Calculated properties

SiTe2 in P2_1/c, No. 14 | r2SCAN+rVV10 | heat of formation: -0.08 eV/atom
UPb3Tl2Te6 in C2/m, No. 12 | r2SCAN+rVV10 | per-atom electron population of the occupied U(6d) states: 2.4 | per-atom electron population of the occupied U(5f) states: 2.9 | occupied U 5f band center relative to the valence band maximum: -0.72 eV | per-atom electron population of the occupied Te(5s) states: 1.7 | occupied Te 5s band center relative to the valence band maximum: -10.70 eV | per-atom electron population of the occupied Te(5p) states: 4.3
AgCo2La4 in Cmcm, No. 63 | r2SCAN | average volume of lanthanum atoms by Bader partitioning: 26.6 Å³ | average volume of cobalt atoms by Bader partitioning: 22.3 Å³ | average volume of silver atoms by Bader partitioning: 34.7 Å³
NaAgAl2Te4 in I-4 | r2SCAN+rVV10 | average volume per atom: 31.9 Å3/atom
SnAg2Cs2Te4 in Fmm2, No. 42 | r2SCAN+rVV10 | m_e* along b: 0.43 m0 | electron m* (∥ a): 0.46 m0 | electron effective mass along c: 0.48 m0
GaPdHf4 in I422, No. 97 | r2SCAN | electric field gradient V_zz at Hf: 10.2 ×10²¹ V/m² | η_Q(Hf): 0.87 | Hf quadrupolar coupling magnitude: 835 MHz | highest pure quadrupole resonance frequency of hafnium: 164 MHz | electric field gradient V_zz at Pd: -1.82 ×10²¹ V/m² | η_Q(Pd): 0.00
Pt9Co2Mn in P4/mmm, No. 123 | r2SCAN | μ_Mn: 4.07 Bohr magnetons | μ_Co: 2.30 Bohr magnetons
FeTiSi in Amm2, No. 38 | r2SCAN | electronic DOS at the Fermi energy: 0.45 per eV per atom
AlZnCa4 in P4/mmm, No. 123 | r2SCAN | electronic DOS at the Fermi energy: 0.75 per eV per atom
Pd2NiMg4 in R-3m, No. 166 | r2SCAN | nearest-neighbour Mg–Pd distance: 2.62 Å | nearest-neighbour Mg–Ni distance: 2.69 Å
Ce4Sb3 in I-43d | r2SCAN+rVV10 | intraband plasma frequency: 0.79 eV | rms Fermi velocity ⟨v_F²⟩^(1/2): 1.42 ×10⁵ m/s | electrical resistivity times electron MFP: 127 ×10⁻¹⁶ Ω m² | transport spin polarization: 23 %
Sn2Ti6C in Fm-3m, No. 225 | r2SCAN | titanium 3d density of states at the Fermi energy per eV per titanium atom: 0.47 | tin 5s density of states at the Fermi energy per eV per tin atom: 0.001 | tin 5p density of states at the Fermi energy per eV per tin atom: 0.011 | carbon 2p density of states at the Fermi energy per eV per carbon atom: 0.039